Calculated properties

transition-state theory on HSE06-D3(BJ)//r²SCAN+rVV10 run on amorphous SiO2 with 4.1 OH/nm², H2 adsorbed on a full inhibitor layer of CF3COOH (bound by CF3COOH + OH* → C2O2F3* + H2O; 3.4 per nm²), 1.45 nm² supercell, gas pressure 10 Pa (remark: r2SCAN+rVV10 missed its lab check on layers' densities and losses; one patch of a glass that a learned potential made; the slab has a lower form) finished: log10 of the equilibrium fractional coverage by the intact molecule at 250 °C, ignoring reactions = -7.3